Computed values

Within PET-OMAD-S (machine-learned potential), ordered Sr4Te0.5Se2.5 in C2/m, monoclinic is found to have a transverse wave speed c_T in a polycrystalline solid of 2.145 km s⁻¹ and a Debye temperature derived from elastic moduli of 217.4 K.
Within MACE-MPA-0 (machine-learned potential), Mg4La4BiSb3O2 in Amm2 is found to have a transverse wave speed c_T in a polycrystalline solid of 2.153 km s⁻¹ and a Debye temperature derived from elastic moduli of 247.5 K.
Within PET-OMat-S (machine-learned potential), Al2ZrHf5C2 in Amm2, orthorhombic is found to have a transverse wave speed c_T in a polycrystalline solid of 2.895 km s⁻¹ and a Debye temperature derived from elastic moduli of 368.3 K.
Within PET-OMat-S (machine-learned potential), Ta6MnFeIr8 in Immm is found to have a transverse wave speed c_T in a polycrystalline solid of 2.336 km s⁻¹ and a Debye temperature derived from elastic moduli of 312.7 K.
LaSeO3F in P21/m was studied in DFT (PBEsol), where its transverse wave speed c_T in a polycrystalline solid equals 1.873 km s⁻¹ and its Debye temperature derived from elastic moduli equals 233.9 K.
Ga2Zr2Ti in P4/mbm, tetragonal was studied in r2SCAN meta-GGA, where its transverse wave speed c_T in a polycrystalline solid equals 3.528 km s⁻¹ and its Debye temperature derived from elastic moduli equals 435.9 K.
ZrVMoGe2 in Pmc21 was studied in PET-OMat-S (machine-learned potential), where its transverse wave speed c_T in a polycrystalline solid equals 3.167 km s⁻¹ and its Debye temperature derived from elastic moduli equals 413.3 K.
Within PET-OMAD-S (machine-learned potential), Zn3Hg2SeS3Te in Pm, monoclinic is found to have a transverse wave speed c_T in a polycrystalline solid of 1.805 km s⁻¹ and a Debye temperature derived from elastic moduli of 209.5 K.
Cr21VNb2 in C2/m, monoclinic was studied in MACE-MPA-0 (machine-learned potential), where its transverse wave speed c_T in a polycrystalline solid equals 3.688 km s⁻¹ and its Debye temperature derived from elastic moduli equals 529.2 K.
PtCoNb2Ge2 in Pmc21, orthorhombic was studied in SevenNet-l3i5 (machine-learned potential), where its transverse wave speed c_T in a polycrystalline solid equals 2.430 km s⁻¹ and its Debye temperature derived from elastic moduli equals 327.9 K.
Within r2SCAN meta-GGA, AlGaRhRuTa2 in Amm2, orthorhombic is found to have a transverse wave speed c_T in a polycrystalline solid of 2.348 km s⁻¹ and a Debye temperature derived from elastic moduli of 318.2 K.
Mn3CdGe2 in P6/mmm was studied in DFT (PBEsol), where its transverse wave speed c_T in a polycrystalline solid equals 2.917 km s⁻¹ and its Debye temperature derived from elastic moduli equals 385.2 K.